Calculated properties

Within DD-r²SCAN, nitrogen replacing carbon paired with a nitrogen interstitial in 4H-silicon carbide (most stable configuration of each charge state) (remark: not checked against measurements) is found to have a minimum principal component of the elastic dipole tensor for q = 0 (positive = expansive) of 3.5 eV, a second-largest principal component of the elastic dipole tensor for charge state 0 (positive if the defect expands the lattice) of 5.7 eV and a P1 in the 0 charge state (elastic dipole principal values ordered P1 ≥ P2 ≥ P3, positive for dilatation of the crystal) of 30.6 eV.
Within optB88-vdW//rev-vdW-DF2, the reaction CH3* → CH2* + H* on Al-terminated γ-TiAl(110) precovered with 10.2 CH3 per nm² (simulation cell of 1.37 nm² in the surface plane) (remark: the same calculation in rev-vdW-DF2 missed its lab check on clean surfaces' barriers; the surface itself rearranges; the layer rearranges into a lower form than its reference; the layer has a lower arrangement that the search missed; counts from the reactant's rearranged layer; the top may be too high, as its layer is in a higher form than the reactant's; may include a further rebuilding of the surface) is found to have an activation barrier relative to the adsorbed reactant of 0.62 eV and a transition-state energy relative to the separately adsorbed products of 1.54 eV.
An O atom (bonded to O, and to O of the surface) of intact adsorbed O3 on bare (-111) surface of monoclinic ZrO2 (adsorbed at a surface density of 0.75 × 10¹⁴ per cm²) was studied in r²SCAN ΔSCF on r²SCAN+rVV10 geometries (remark: its lab check passed, but had no case like this; less sure, as electrons probably drifted into a level that the hole pulls down), where its O 1s binding energy (referenced to the vacuum level of the adsorbate-free surface, calibrated to one measured line) equals 539.93 eV, its binding energy offset of the oxygen 1s photoemission peak from the substrate's own peak equals 4.78 eV and its relaxation contribution to the O 1s chemical shift with respect to the substrate peak equals 0.57 eV.
Within HSE06//r²SCAN+rVV10, the removal of one surface atom as ZnCl2(g) on initially clean amorphous InGaZnO4 with 7.7 O atoms per nm² each replaced by 2 Cl (lateral cell area of 1.16 nm²) (remark: not checked against measurements; a rebuilt layer, which a real surface needn't reach; an upper bound; one patch of a glass that a learned potential made) is found to have an energy cost of removal at the easiest site found, with any ligands abstracted from the surface of 1.36 eV.
Dissolved Co in HfC (Fm-3m) (rich limits set by the pure elements or spontaneous vacancies, ignoring other compounds) was studied in optB86b-vdW on r²SCAN geometries (remark: not checked against measurements), where its activation energy for interstitial diffusion at equilibrium under Hf-rich conditions, referenced to the most stable site equals 3.17 eV and its activation energy for interstitial diffusion at equilibrium under C-rich conditions, referenced to the most stable site equals 3.19 eV.
An O atom (neighbours Ga at 1.80 Å (which has 4 O), In at 2.09 Å (6 O), In at 2.19 Å (5 O)) in a-InGaZnO (In:Ga:Zn = 2:1:1) (defect-free, melt-quenched sample 7, broadened by 1 eV, energy scale aligned to the experimental peak of ZnO) was studied in r²SCAN with half a core hole (remark: not checked against measurements; a learned potential made the glass), where its σ_peak (O K-edge absorption, 1st of 3 peaks) equals 1.12 Mb, its O K-edge XAS intensity at the top of peak 2 of 3 (as a cross section) equals 0.81 Mb and its O K-edge XANES intensity at the top of peak 3 of 3 (as a cross section) equals 0.84 Mb.
Within r²SCAN+rVV10 on rescaled rev-vdW-DF2 geometries, the Mg_Mo defect 0.7 Å below the Mo(111) surface (remark: the same calculation in rev-vdW-DF2 missed its lab check on pure metals) is found to have a formation energy of substitutional Mg on the Mo site (referenced to the elemental solids) of 0.56 eV and an energy of the impurity at this site relative to the same kind of site 5.2 Å deep (negative means more stable here) of -0.85 eV.
Tin replacing molybdenum in molybdenum phosphide (P-6m2, #187) was studied in RPBE on r²SCAN geometries (remark: not checked against measurements), where its heat of solution of tin (references: bulk Sn and bulk Mo) equals 4.78 eV.
Within r²SCAN with HSE06 band edges, calcium replacing bismuth in orthorhombic strontium bismuth tantalate (Cmc21, #36) (remark: this method missed its lab check) is found to have a q_max (stable charge states) of 1 e and a lowest stable charge state of -1 e.
SiH4 adsorbed on the N(CH3)2-precovered Si-terminated NbSi2(10-12) surface (3.9 N(CH3)2/nm²) (simulation cell of 1.53 nm² in the surface plane) was studied in rev-vdW-DF2 (remark: this method missed its lab check on clean surfaces; the layer rearranges into a higher form than its reference, and a lower one may exist; it may split as it lands; an adsorbed state may be short-lived), where its weakening of adsorption relative to the clean surface (positive if weaker) equals 0.55 eV.
Within ωB97X-D3(BJ), the vapor-phase ligand metathesis of W(CH3)2F4 with Al(CH3)3 giving W(CH3)3F3 and Al(CH3)2F is found to have a reaction entropy ΔSr (298 K, 1 bar) of 3.7 J/(mol K) and a change in zero-point energy on reaction of 5.2 kJ/mol.
An oxygen–yttrium divacancy in cubic yttria (Ia-3, #206) (charge 0, spin 1/2, on the Y site with 6 O at a mean 2.28 Å, about C1 symmetry, nucleus: Y with 6 O at 2.12 to 2.39 Å, 2.39 Å from the atom with the most spin) was studied in DD-PBE0 on HSE06 geometries (remark: this charge is never the stable one; the isotropic part lacks core polarization), where its isotropic hyperfine constant a of yttrium-89 equals 5.23 MHz and its Y-89 axial HFCC b (A∥ = a_iso + 2b) equals 0.27 MHz.
Platinum replacing gallium in gallium nitride (charge -1, spin 1, about C3v symmetry, nucleus: Pt with 4 N at 2.09 to 2.18 Å, part of the defect and with the most spin) was studied in r²SCAN on HSE06 geometries, where its Voronoi spin population of the atom equals 1.109 electrons.
Within r²SCAN ΔSCF on r²SCAN+rVV10 geometries, a Cl atom (bonded to Hf; one of 4 alike) of intact adsorbed HfCl4 on (111) face of silicon in which each topmost atom carries one OH (adsorbed at a surface density of 0.87 × 10¹⁴ per cm²) (remark: its lab check passed, but had no case like this; an idealized termination) is found to have a Cl 2p3/2 binding energy (referenced to the vacuum level of the adsorbate-free surface, calibrated to one measured line) of 203.26 eV.
Arsenic replacing silicon paired with tin replacing silicon in α-quartz silica (charge 0, spin 1/2, about C1 symmetry, nucleus: As with 4 O at 1.74 to 1.83 Å, part of the defect and with the most spin) was studied in DD-PBE0 on HSE06 geometries (remark: this charge is never the stable one), where its ⁷⁵As NQCC equals -98.6 MHz and its Voronoi spin population of the atom equals 0.445 electrons.
A freestanding nanowire (growth direction [2-1-10], diameter 1.52 nm) of cobalt (P63/mmc, #194) (43 atoms per unit cell) was studied in RPBE on rescaled PBEsol geometries (remark: a lower magnetic state may have been missed), where its highest atom-resolved magnetic moment equals 1.83 μB, its lowest site magnetic moment (largest moment taken as positive) equals 1.60 μB and its net magnetic moment per 43-atom cell (sum of atomic moments) equals 73.67 μB.
Arsenic replacing germanium paired with a hydrogen interstitial in argutite (germania) (charge state 0, C1 symmetry) was studied in HSE06 at r²SCAN's lattice, where its d(H–O) at the defect equals 0.976 Å and its H···O distance from the defect H atom to the nearest acceptor it points toward equals 1.921 Å.
Within CCSD(T)//ωB97X-D3(BJ), the gas-phase dissociation BMe2(NC4H8) → BMe(NC4H8) + CH3 (ligand: pyrrolidino) (remark: not checked against measurements) is found to have a bond dissociation energy D_0 of 4.39 eV.
Iron replacing gallium paired with hafnium replacing gallium in beta-gallium(III) oxide (charge +1, spin 5/2, on the Ga site with 6 O at a mean 2.00 Å and the Ga site with 6 O at a mean 2.00 Å, about C1 symmetry, nucleus: Hf with 6 O at 2.01 to 2.15 Å, part of the defect, 3.13 Å from the atom with the most spin) was studied in PBEsol on HSE06 geometries, where its Voronoi spin population of the atom equals 0.005 electrons.
Within HSE06 on r²SCAN geometries, an O atom (bonded to 1 In and 3 Zn; 2.99 Å from the defect) at an O vacancy holding one H (charge +1; as H on metal; the missing O was bonded to 3 In and 1 Zn; nearest metals Zn at 2.0 Å, In at 2.3 Å, In at 2.4 Å, In at 2.8 Å and In at 2.8 Å) in amorphous In-Ga-Zn oxide (In:Ga:Zn = 5:1:6) (remark: such values missed their lab check; a learned potential made the glass) is found to have a C_Q(¹⁷O) of 2.15 MHz.
Within r²SCAN on HSE06 geometries, tungsten replacing hafnium paired with the oxygen vacancy in baddeleyite-type hafnia (charge +2, spin 1, on the O site with 3 Hf at a mean 2.08 Å, about C1 symmetry, nucleus: Hf with 7 O at 2.04 to 2.23 Å, 3.37 Å from the atom with the most spin) (remark: hardly checked against measurements for such a metal; the isotropic part lacks core polarization) is found to have an A_iso(¹⁷⁷Hf) of 13.8 MHz and a ¹⁷⁷Hf anisotropic hyperfine parameter b (A∥ = a + 2b) of 0.40 MHz.
Within r²SCAN, amorphous indium silicon oxide (In:Si = 14:1 in atomic ratio) with interstitial hydrogen (charge -1, H bonded to an O whose In neighbours lie at 2.20, 2.23, 2.42 Å, next O at 2.09 Å from the H) (remark: a learned potential made the glass; this method's wavenumbers just missed their lab check) is found to have an O-H stretching vibration wavenumber without anharmonic correction of 3780 1/cm, an O–H bond length of 0.963 Å and a Bader net charge on hydrogen of 0.56 e.
Within ωB97M-V/SMD//B3LYP-D4, acidic H3O⁺-promoted hydrolysis of GeH(GeH3)(OH)-GeH3 in water breaking the Ge-Ge bond (cluster model of Ge) (explicit solvation by 3 extra waters, 1 molar etchant, direct channel, not via an adduct) (remark: this method missed its lab check; probably too high, as the hydronium must stay beside the bond) is found to have a ΔEel(separated reactants → reactant complex) of -49.7 kJ/mol, an electronic energy of the transition state relative to the separated reactants (Ge-O forms, Ge-Ge breaks and H transfer) of 113.6 kJ/mol and a relative electronic energy of the product complex (separated reactants set to zero) of -36.3 kJ/mol.
Within r²SCAN, interstitial Lu in LuSi (Cmcm) (remark: not checked against measurements; its lowest form is Lu on Si's site plus Si interstitial) is found to have a migration volume ΔVm along [010] of -0.1 Å3 and an attempt frequency for hops along the b axis (Vineyard theory) of 9.5 THz.
Within r²SCAN, an O atom (bonded to 4 In; 3.44 Å from the defect) at an O vacancy holding one H (charge +1; as H on metal; the missing O was bonded to 3 In; nearest metals In at 2.2 Å, In at 2.5 Å, In at 2.6 Å, In at 2.8 Å and Ga at 3.0 Å) in amorphous ternary oxide containing indium and gallium in a mole ratio of 3 to 1 (remark: such values missed their lab check; a learned potential made the glass) is found to have a C_Q(¹⁷O) of -1.40 MHz and a quadrupolar asymmetry of 0.64.
Within HSE06 on r²SCAN geometries, an O atom (bonded to 1 In and 2 Ga; 2.43 Å from the defect) at an O vacancy holding two H (charge +2; as one H on metal and a hydroxyl; the missing O was bonded to 2 Ga and 1 Zn; nearest metals Ga at 1.9 Å, Ga at 2.2 Å, Zn at 2.6 Å, Ga at 3.0 Å and Ga at 3.6 Å) in a-InGaZnO (In:Ga:Zn = 1:4:1) (remark: such values missed their lab check; a learned potential made the glass) is found to have a C_Q(¹⁷O) of 5.05 MHz.
Within r²SCAN ΔSCF on r²SCAN+rVV10 geometries, a surface Zn atom (bonded to 3 S, and to Cl and Hf of the adsorbate; 0.5 Å below the adsorbate-free surface's top heavy atom) beside intact adsorbed HfCl4 on bare zinc-blende ZnS(110) (coverage 0.82 per nm²) (remark: its lab check passed, but had no case like this) is found to have a binding energy offset of the zinc 2p3/2 photoemission peak from the substrate's own peak of 0.23 eV, an initial-state contribution to the Zn 2p3/2 core-level shift relative to the substrate peak of 0.10 eV and a relaxation contribution to the Zn 2p3/2 chemical shift with respect to the substrate peak of 0.13 eV.
An O atom (bonded to 3 In at 2.14 to 2.15 Å) in In2O3 with an amorphous structure (defect-free, melt-quenched sample 7) was studied in HSE06 on r²SCAN geometries (remark: such values missed their lab check; a learned potential made the glass; the sign means little, as η is near 1), where its C_Q(¹⁷O) equals 3.73 MHz.
Within ωB97M-V//ωB97X-D3(BJ), the reactant adduct in the vapor-phase ligand-exchange step RhCl(CO)2 + Ga(CH3)3 → Rh(CH3)(CO)2 + Ga(CH3)2Cl (spin singlet) (remark: not checked against measurements) is found to have a H(298 K) − ΣH(free reactants, 298 K) of -116.9 kJ/mol.
Within HSE, an O vacancy with added F near the interface of amorphous Al2O3 on amorphous SiO2 (2.6 Å into the amorphous Al2O3 from interface 1) (remark: one site in one model; the glass itself may hold the carrier; includes a wider rearrangement of the stack; this method missed its lab check) is found to have a thermodynamic charge-state transition energy (+1/-1) measured from the valence band top of amorphous Al2O3 of 4.64 eV.
Within binary-encounter-Bethe (BEB) theory on G0W0 levels//ωB97X-D3(BJ), gaseous SiCl(OEt) (name: chloro(ethoxo)silicon) (remark: not checked against measurements) is found to have an electron-impact total ionization cross section (TICS) at 70 eV of 14.0 Å², an electron-impact total ionization cross section (TICS) at 100 eV of 13.6 Å², an electron-impact total ionization cross section (TICS) at 200 eV of 10.6 Å², an electron-impact total ionization cross section (TICS) at 500 eV of 6.19 Å² and an electron-impact total ionization cross section (TICS) at 1000 eV of 3.73 Å².
one added water molecule (whole or as two hydroxyls) in amorphous In-Ga-Zn oxide (In:Ga:Zn = 1:2:1) (at a site beside a void where it rests at charge 0 as two hydroxyls, with O bonded to Ga at 1.96 Å, Ga at 1.98 Å, and O bonded to In at 2.22 Å, In at 2.27 Å, In at 2.28 Å, Fermi level at the conduction band minimum, against water vapour) was studied in HSE06 (relaxed in HSE06) (remark: a learned potential made the glass; not checked against measurements, and a related check on crystals missed; without dispersion; one site in one model), where its ΔEf (charge 0) equals -1.47 eV.